Within r2SCAN+rVV10, ordered ZrSe0.5S2.5 (Pm) is found to have a magnetic moment per atom of 0.00 Bohr magnetons per atom.

Nb4Na2O11 (R-3c) was studied in r2SCANh, where its magnetic moment per atom equals 0.00 Bohr magnetons per atom.

Within r2SCAN+rVV10, Ti3Mo2 (I4/mmm) (remark: the magnetic order is undecided) is found to have a magnetic moment per atom of 0.12 Bohr magnetons per atom.

Within r2SCAN meta-GGA, Y2PPo (R-3m) is found to have a magnetic moment per atom of 0.00 Bohr magnetons per atom.

Within r2SCAN meta-GGA, Sc7Ge2Te2 (Imm2) is found to have a magnetic moment per atom of 0.00 Bohr magnetons per atom.

BeP2 (C2/c) was studied in r2SCAN+rVV10, where its magnetic moment per atom equals 0.00 Bohr magnetons per atom.

cubic Lu2O3 was studied in r2SCANh, where its magnetic moment per atom equals 0.00 Bohr magnetons per atom.

Within r2SCAN meta-GGA, Mg2B (P-3m1) is found to have a magnetic moment per atom of 0.00 Bohr magnetons per atom.

Ba2Ni3N2 (Aea2) was studied in DFT (PBEsol), where its magnetic moment per atom equals 0.00 Bohr magnetons per atom.

Sn4Cu3CaO12 (Im-3) was studied in r2SCAN+U, where its magnetic moment per atom equals 0.15 Bohr magnetons per atom.

Within r2SCAN meta-GGA, Li2PdGa (F-43m) is found to have a magnetic moment per atom of 0.00 Bohr magnetons per atom.

Within r2SCAN meta-GGA, Nd3PS3 (R3c) (remark: 4f moments left out) is found to have a magnetic moment per atom of 0.00 Bohr magnetons per atom.